Compound  Symmetry  Functional  Result
InS  C2/m  r2SCAN+rVV10  electron affinity (EA) of a single layer 3.65 eV; monolayer thickness t (top to bottom atomic plane) 3.11 Å; d_interlayer (bulk) 4.09 Å; shortest interlayer contact 3.41 Å
platinum disulfide (PtS2)  P21/c, No. 14  r2SCAN+rVV10  electron affinity (EA) of a single layer 3.68 eV; monolayer thickness t (top to bottom atomic plane) 1.30 Å; d_interlayer (bulk) 3.90 Å; shortest interlayer contact 3.54 Å
Y2Te5O13  P-1  r2SCAN+rVV10  electron affinity (EA) of a single layer 2.27 eV; monolayer thickness t (top to bottom atomic plane) 10.78 Å; d_interlayer (bulk) 10.47 Å; shortest interlayer contact 2.75 Å
Pd2S3  Pmmn, No. 59  r2SCAN+rVV10  electron affinity (EA) of a single layer 4.62 eV; monolayer thickness t (top to bottom atomic plane) 3.58 Å; d_interlayer (bulk) 6.41 Å; shortest interlayer contact 3.49 Å
TlRhO2  P21/m, No. 11  r2SCAN+rVV10  electron affinity (EA) of a single layer 2.73 eV; monolayer thickness t (top to bottom atomic plane) 5.69 Å; d_interlayer (bulk) 7.10 Å; shortest interlayer contact 3.40 Å
TiAt2  P-3m1  r2SCAN+rVV10  electron affinity (EA) of a single layer 3.39 eV; monolayer thickness t (top to bottom atomic plane) 3.47 Å; monolayer strain on release from the crystal 0.0 %; d_interlayer (bulk) 6.99 Å; shortest interlayer contact 4.28 Å
Bi2Sn3Te6  R-3m, No. 166  r2SCAN+rVV10  electron affinity (EA) of a single layer 4.24 eV; monolayer thickness t (top to bottom atomic plane) 18.54 Å; monolayer strain on release from the crystal -0.3 %; d_interlayer (bulk) 21.40 Å; shortest interlayer contact 3.87 Å
YbBiCl6  C2, No. 5  r2SCAN+rVV10  electron affinity (EA) of a single layer 7.56 eV; monolayer thickness t (top to bottom atomic plane) 3.01 Å; d_interlayer (bulk) 5.90 Å; shortest interlayer contact 3.60 Å
rhenium ditelluride (ReTe2)  P-1, No. 2  r2SCAN+rVV10  electron affinity (EA) of a single layer 3.76 eV; monolayer thickness t (top to bottom atomic plane) 4.13 Å; d_interlayer (bulk) 7.05 Å; shortest interlayer contact 3.85 Å
C24H20N2O10Pb2  P-1, No. 2  r2SCAN+rVV10  electron affinity (EA) of a single layer 2.59 eV; monolayer thickness t (top to bottom atomic plane) 10.19 Å; d_interlayer (bulk) 9.01 Å; shortest interlayer contact 2.37 Å
KTl2PO4  Pmn21, No. 31  r2SCAN+rVV10  electron affinity (EA) of a single layer 1.81 eV; monolayer thickness t (top to bottom atomic plane) 4.90 Å; d_interlayer (bulk) 7.10 Å; shortest interlayer contact 3.62 Å
arsenic selenide (As2Se3)  P-3m1, No. 164  r2SCAN+rVV10  electron affinity (EA) of a single layer 4.59 eV; monolayer thickness t (top to bottom atomic plane) 6.42 Å; monolayer strain on release from the crystal 0.0 %; d_interlayer (bulk) 9.51 Å; shortest interlayer contact 3.78 Å
GeAs2Te4  R-3m  r2SCAN+rVV10  electron affinity (EA) of a single layer 4.27 eV; monolayer thickness t (top to bottom atomic plane) 10.35 Å; monolayer strain on release from the crystal -0.6 %; d_interlayer (bulk) 13.26 Å; shortest interlayer contact 3.78 Å
SnSb2Te4  R-3m, No. 166  r2SCAN+rVV10  electron affinity (EA) of a single layer 4.17 eV; monolayer thickness t (top to bottom atomic plane) 11.07 Å; monolayer strain on release from the crystal -0.4 %; d_interlayer (bulk) 13.97 Å; shortest interlayer contact 3.86 Å
zirconium diiodide (ZrI2)  Pmn21, No. 31  r2SCAN+rVV10  electron affinity (EA) of a single layer 3.81 eV; monolayer thickness t (top to bottom atomic plane) 4.40 Å; monolayer strain on release from the crystal 0.0 %; d_interlayer (bulk) 7.50 Å; shortest interlayer contact 4.11 Å
BiIBr4  C2/c, No. 15  r2SCAN+rVV10  electron affinity (EA) of a single layer 4.57 eV; monolayer thickness t (top to bottom atomic plane) 6.74 Å; d_interlayer (bulk) 10.22 Å; shortest interlayer contact 3.77 Å